When atomic chlorine adsorbed on the (111) surface of Ag in No. 225 (unreconstructed, with the B step (close-packed, with a triangular microfacet), on the vicinal (332) surface with terraces 13.2 Å wide, one Cl per 8.6 Å of step, with Cl at the step, in an hcp hollow, bonded to 1 Ag of the step's edge and 2 Ag of the terrace) is calculated with r2SCAN+rVV10 on rescaled PBEsol geometries (remark: not checked against measurements), the ΔE vs. lowest-energy terrace site is -0.03 eV. When adsorbed atomic Cl on the (0001) surface of Ru in P63/mmc (unreconstructed, with the B step (close-packed, with a triangular microfacet), on the vicinal (01-19) surface with terraces 10.5 Å wide on average, between A and B steps in turn, one Cl per 8.1 Å of step, with Cl in the terrace's middle, in an hcp hollow, bonded to 3 Ru of the terrace) is calculated with GGA-PBEsol (remark: not checked against measurements), the ΔE vs. lowest-energy terrace site is 0.09 eV. We ran RPBE on rescaled PBEsol geometries on adsorbed atomic Cl on the (111) surface of Cu in Fm-3m (unreconstructed, with the B step (close-packed, with a triangular microfacet), on the vicinal (332) surface with terraces 11.7 Å wide, one Cl per 7.6 Å of step, with Cl at the step, in an fcc hollow, bonded to 2 Cu of the step's edge and 1 Cu of the terrace) (remark: not checked against measurements) and found that its ΔE vs. lowest-energy terrace site is -0.27 eV. When atomic hydrogen adsorbed on the (111) surface of Pt in No. 225 (unreconstructed, with the B step (close-packed, with a triangular microfacet), on the vicinal (332) surface with terraces 12.8 Å wide, one H per 8.3 Å of step, with H at the step, in an fcc hollow, bonded to 2 Pt of the step's edge and 1 Pt of the terrace) is calculated with GGA-PBEsol (remark: not checked against measurements), the ΔE vs. lowest-energy terrace site is -0.04 eV.